MnP, film, in (100) orientation,, about 10 Å thick, with tellurium in place of the outermost phosphorus
functional: GGA-PBEsol
avg. NN distance r_NN: 2.312 Å
vertical distance between the top and bottom atoms: 11.32 Å
minimum distance d_min from a substitution site to any atom in the rest of the slab: 2.678 Å

Nb (space group Im-3m), neutral Nb vacancy, 32-atom cell, from the pure elements
functional: GGA-PBEsol
remark: doubtful: it includes the strain energy of another functional's geometry
ΔE_f: 2.95 eV
experimental value: Nb (bcc, Im-3m): vacancy formation energy 2.65 eV

ordered Sn₀.₅Si₀.₂₅Ge₀.₂₅O₂ (space group #71)
functional: GGA-PBE
conduction-band effective mass: 0.23 m0

(0 1 0) Al₂O₃ surface (space group #58), 9.7 Å thin film
functional: r²SCAN
remark: doubtful: it includes the strain energy of another functional's geometry
E_surf: 1.83 J/m²
experimental value: Al2O3 (phase not stated): mean surface energy 0.905 J/m² (polycrystal)

LiFeP (space group #129), Cl-for-P substitution, 1 of 8 replaced
functional: GGA-PBEsol
cell parameter a: 3.658 Å
lattice parameter c: 5.780 Å
average distance from the dopant site to its 4 nearest neighbors: 2.147 Å
volume change per atom: -0.220 %

zinc-blende HgSe (space group F-43m), (110) surface, 8.9 Å film
functional: TPSS
remark: doubtful: it includes the strain energy of another functional's geometry
E_surf: 0.10 J/m²

(1 1 1) Co surface (space group #225), 8.1 Å thin film
functional: EAM (force field)
E_surf: 2.31 J/m²
experimental value: Co (Fm-3m): mean surface energy 1.95 J/m² (solid-vapour, near melting point)

AlIn3P3As (space group Amm2)
functional: PBE+D3
remark: doubtful: it includes the strain energy of another functional's geometry
E_f: -0.30 eV/atom

VFeBi (space group #216), W-for-vanadium substitution, 1 of 8 replaced
functional: GGA-PBEsol
remark: doubtful: the moment doesn't fit the electron count, so bands are partly filled on this k-mesh
calculated max. energy gap near E_F: 0.235 eV
calculated E_gap (HOMO-LUMO): 0.000 eV

AgCu₂Sn, film, in (100) orientation,, slab thickness of about 9 Å, indexed in the ordered cell, Sn atoms nearest the surface replaced with Al
functional: GGA-PBEsol
work function Φ: 4.70 eV

SnGe₂SSe₂ (space group #156)
functional: r²SCAN+rVV10
remark: doubtful: it includes the strain energy of another functional's geometry
E_f: -0.28 eV/atom

(1 1 0) NbCo₂Al surface (space group #123), 4.0 Å thin film
functional: GGA-PBE
avg. NN distance r_NN: 2.476 Å
distance between the top and bottom atomic planes of the slab: 2.355 Å
separation of the closest pair of atoms: 2.459 Å

(1 1 0) TaWMo₂ surface (space group #225), 4.5 Å thin film
functional: PW91
D(E) averaged from about 0.2 eV below to about 0.2 eV above E_F: 0.971 states/eV per atom

HfTaN₂ (space group #187), neutral H at an interstitial site, relative to the pure elements, supercell of 36 atoms
functional: PET-MAD-S 1.6 (machine-learned potential)
ΔE_f: 0.58 eV

ordered Hg₀.₇₅Mg₀.₂₅S₀.₇₅Se₀.₂₅ (space group #6)
functional: r²SCAN
cell parameter a: 6.844 Å
unit-cell parameter b: 4.216 Å
lattice parameter c: 7.236 Å
mass density: 6.372 g/cm3
avg. NN distance r_NN: 2.522 Å
mean nearest-neighbour (NN) distance of magnesium for a coordination number of 4: 2.504 Å

HfVSe₄ (space group #10), freestanding sheet, 2 monolayers
functional: PBE+D3(BJ)
net spin moment: 0.19 Bohr magnetons per atom